Computed values

TiAg₂ (P6/mmm), Cd incorporated on the Ag sublattice, on 1 of 18 sublattice sites | r2SCAN meta-GGA | lattice parameter a: 4.672 Å | c: 2.704 Å | mean dopant–neighbour distance over the 11 closest atoms: 2.904 Å | volumetric strain based on volume per atom: 0.570 %
VCoGe (Pnma), (010) facet, thickness t = 7.3 Å | r2SCAN meta-GGA | surface energy γ: 2.5 J m⁻²
K2HOCl (P21/m), (100) surface, 12.1 Å film | r2SCAN+D3(BJ) | surface energy γ: 0.3 J m⁻²
Ag₂NiO₂ (R3̄m) | r2SCAN meta-GGA (remark: doubtful) | spin polarization near EF: 81.14 %
YSc₂N₃ (P2₁/m) | MACE-MPA-0 (machine-learned potential) | Hill-averaged shear modulus GH: 145.1 GPa | polycrystalline Young's modulus (Hill): 345.7 GPa | Poisson's ratio νH in the Hill approximation: 0.191 | longitudinal sound velocity vl (polycrystalline): 8.873 km s⁻¹ | transverse acoustic velocity vT in polycrystalline form: 5.484 km s⁻¹ | θD from elastic constants: 772.5 K
Co₂PtCu₂ (Immm), (110) facet, thickness t = 6.3 Å | optPBE-vdW | mean density of states in a window of roughly ±0.2 eV centred on EF: 1.047 states/eV per atom | spin polarization near EF: -64.14 % | highest spin moment of any atom: 1.724 μB
wolframite-type GaTaO₄ (P2/c), (010) facet, thickness t = 11.2 Å | SOGGA (remark: doubtful: it includes the strain energy of another functional's geometry) | surface energy γ: 1.4 J m⁻²
rock-salt AgCl (Fm-3m), Hg substituting for Ag, 1 in 16 | HSE06 hybrid DFT | calculated largest eigenvalue gap in the neighborhood of the Fermi level: 1.132 eV | calculated ε(lowest unoccupied) − ε(highest occupied): 0.000 eV; vs observed: undoped AgCl (Fm-3m): band gap 3.2 eV (298 K)